First-principles data

Mo₂N (I4₁/amd), vacancy-mediated migration of Ni, on Mo's site, paired with a vacancy of Mo by HSE06 on r2SCAN geometries (remark: not checked against measurements; the host's order may not be its lowest; the perfect host can distort, which makes this less sure; a lower path may be missing; activation energies built on it missed their lab check) -> upper bound on the 3D migration barrier 2.67 eV
CTa₂ (P-3m1), Si interstitial migration by HSE06 on r2SCAN geometries (remark: not checked against measurements) -> upper bound on the 3D migration barrier 3.49 eV